{"compound": "B4PN3", "space_group": "P-43m", "method": "PBE", "static dielectric constant": 8.5}
{"compound": "CaBe2CS", "space_group": "P3m1", "method": "PBE", "static dielectric constant": 14.6}
{"compound": "quartz (silicon(IV) oxide)", "space_group": "P3221", "method": "PBEsol", "static dielectric constant": 4.6, "experimental value": "static permittivity = 4.5 (quartz, at 1.8 GHz)"}
{"compound": "Ca4Te3Se", "space_group": "Pm-3m", "method": "PBEsol", "static dielectric constant": 14.5}
{"compound": "AlTaO4", "space_group": "I41md", "method": "PBEsol", "static dielectric constant": 29.8}
{"compound": "rock-salt zinc monoxide", "space_group": "Fm-3m", "method": "PBE", "remark": "doubtful", "static dielectric constant": 30.2, "experimental value": "ZnO (P63mc): static permittivity = 8.8 (longitudinal-mode transducer)"}
{"compound": "SnGeO4", "space_group": "Pnc2", "method": "PBEsol", "static dielectric constant": 15.7}
{"compound": "Ca2Mg4As3N", "space_group": "Cm", "method": "PBE", "remark": "doubtful", "static dielectric constant": 18.1}
{"compound": "ScGaAl2N4", "space_group": "Pm", "method": "r2SCAN", "static dielectric constant": 10.0}
{"compound": "rock-salt sodium fluoride", "method": "r2SCAN", "static dielectric constant": 4.7, "experimental value": "static permittivity = 5.08 (298 K, at 5 kHz)"}
{"compound": "NaNbSeS", "space_group": "P-6m2", "method": "LDA", "remark": "doubtful", "static dielectric constant": 13.3}
{"compound": "Ge2SiN4", "space_group": "R3m", "method": "PBEsol", "static dielectric constant": 15.0}
{"compound": "ordered AlSb0.5As0.5", "space_group": "P-4m2", "method": "PBE", "remark": "doubtful: the k-mesh, or the interpolation on it, may be too coarse", "static dielectric constant": 13.2}
{"compound": "ordered Sc0.5Ga0.5N", "space_group": "P3m1", "method": "PBEsol", "static dielectric constant": 12.3}
{"compound": "ordered Cs0.5K0.5Cl", "space_group": "P4/mmm", "method": "LDA", "static dielectric constant": 12.3}
{"compound": "ScAlB2N4", "space_group": "Pm", "method": "PBEsol", "static dielectric constant": 14.0}
{"compound": "rutile MgF2", "space_group": "P42/mnm", "method": "PBEsol", "static dielectric constant": 5.4, "experimental value": "static permittivity = 5.5"}
{"compound": "YAlScGaN4", "space_group": "Cm", "method": "PBEsol", "static dielectric constant": 29.0}
{"compound": "ScGa2AlN4", "space_group": "Cm", "method": "PBE", "static dielectric constant": 52.7}
{"compound": "Ba4Se3S5", "space_group": "P1", "method": "LDA", "remark": "doubtful", "static dielectric constant": 11.6}
{"compound": "ilmenite lithium metaniobate", "method": "PBEsol", "static dielectric constant": 21.7, "experimental value": "LiNbO3 (R3c): static permittivity = 28 (single crystal, 298 K, component along modulating field)"}
{"compound": "zinc aluminate spinel", "method": "PBEsol", "static dielectric constant": 8.8, "experimental value": "static permittivity = 8.5 (ceramic, at 12.3 GHz)"}
{"compound": "BaSr2Cl6", "space_group": "P-6", "method": "PBEsol", "static dielectric constant": 11.7}
{"compound": "Zn4SnSiO8", "space_group": "F-43m", "method": "r2SCAN", "static dielectric constant": 14.3}
{"compound": "In4Te3S3", "space_group": "P1", "method": "PBEsol", "remark": "doubtful", "static dielectric constant": 13.8}
{"compound": "Ti4Pt4Si3Ge", "space_group": "P-43m", "method": "PBEsol", "remark": "doubtful", "static dielectric constant": 23.3}
{"compound": "MgCd2ZnS4", "space_group": "P3m1", "method": "PBEsol", "static dielectric constant": 8.8}
{"compound": "AlSb", "space_group": "F-43m", "method": "PBE", "remark": "doubtful", "static dielectric constant": 13.5, "experimental value": "static permittivity = 11.21 (cubic)"}
{"compound": "ZrSnO4", "space_group": "Pmma", "method": "PBEsol", "static dielectric constant": 7.3}
{"compound": "Li4Zn4AsP3", "space_group": "P-43m", "method": "PBEsol", "remark": "doubtful", "static dielectric constant": 15.8}
{"compound": "hexagonal antiperovskite Ba3NSb", "method": "PBE", "remark": "doubtful", "static dielectric constant": 43.3}
{"compound": "ordered Al0.75In0.25Sb", "space_group": "P-43m", "method": "PBEsol", "remark": "doubtful", "static dielectric constant": 14.9}